{"compound": "hexagonal ordered Bi₂Te₂.₅S₀.₅", "space_group": "No. 187", "method": "HSE06+D3", "ΔHf [eV atom⁻¹]": -0.3}
{"compound": "tetragonal Na₂Au", "space_group": "No. 140", "method": "DFT (PBEsol)", "ΔHf [eV atom⁻¹]": -0.2}
{"compound": "rhombohedral YInS₂", "space_group": "No. 166", "method": "r2SCAN+rVV10", "ΔHf [eV atom⁻¹]": -1.6}
{"compound": "orthorhombic CoRuZnB₂", "space_group": "No. 38", "method": "r2SCAN+rVV10", "ΔHf [eV atom⁻¹]": -0.2}
{"compound": "hexagonal BaSrTi₂O₆ (BST50)", "space_group": "No. 194", "method": "DFT (r2SCAN)", "ΔHf [eV atom⁻¹]": -3.4}
{"compound": "rhombohedral Li₂Ti₃S₆", "space_group": "No. 148", "method": "r2SCAN+rVV10", "ΔHf [eV atom⁻¹]": -1.6}
{"compound": "Au2TlPb3", "space_group": "P-4m2", "method": "DFT (r2SCAN)", "ΔHf [eV atom⁻¹]": -0.1}
{"compound": "TlPb2Ta3O10", "space_group": "P4/mmm", "method": "hybrid DFT (HSE06)", "ΔHf [eV atom⁻¹]": -2.3}
{"compound": "rhombohedral Sc₂Ti₃C₅", "space_group": "No. 166", "method": "DFT (r2SCAN)", "ΔHf [eV atom⁻¹]": -0.7}
{"compound": "tetragonal AcRuGe", "space_group": "No. 129", "method": "DFT (r2SCAN)", "ΔHf [eV atom⁻¹]": -0.7}
{"compound": "NaPd3Te2", "space_group": "P6/mmm", "method": "r2SCAN+rVV10", "ΔHf [eV atom⁻¹]": -0.3}
{"compound": "Rb3SnP3S8", "space_group": "Cmcm", "method": "DFT (r2SCAN)", "ΔHf [eV atom⁻¹]": -0.8}